First-principles data

formula	functional	breaking Sc-C bond distance at the TS [Å]	absolute value of the transition-state imaginary frequency, frozen slab [cm^-1]	net QTAIM charge on the adsorbate in the transition state [e]	ZPE correction to the forward barrier [eV]
reaction Sc(cyclo[C(CH2)CHCHCHCH])(MeCp)2* → Sc(MeCp)2* + cyclo[C(CH2)CHCHCHCH]* on Sc/Si-terminated ScSi(010) (axes c < a < b)	rev-vdW-DF2	3.78	94	-1.61	-0.14